polar orthorhombic Hf₀.₅Zr₀.₅O₂(001) thin film (space group Pca2_1) with silicon-terminated CoSi₂(001) top and bottom electrodes shorted together, 8 cation planes thick, ordered alloy, fluorite-type CoSi2 strained to fit the film, abrupt single-domain model, polarization counted from cubic fluorite, with 1/2 O removed for each outermost cation at its top interface, polarized toward the top interface; RPBE on r2SCAN+rVV10 geometries (remark: not checked against measurements; the electrode is strained by up to 5.1%; includes any change in the interface's reconstruction); uncorrected oxygen removal energy at the stoichiometric interface with respect to O₂ at 0 K 3.89 eV per O removed